Calculated properties

PBEsol gives α-Si<sub>3</sub>N<sub>4</sub> [P31c] (-1.5% biaxial strain in the (11-20) plane) an average electron effective mass of 0.68 m₀. In experiments on Si3N4 (amorphous), the electron mass is 0.5 m_e (film, approximate value). LDA gives LiInPBr [R3m] an average electron effective mass of 0.41 m₀. r²SCAN gives ScGaO3 [C2/m] an average electron effective mass of 0.46 m₀. GLLB-SC predicts that In2GaAlP4 [P-4m2] (-1% biaxial strain in the (001) plane) has an average electron effective mass of 0.16 m₀.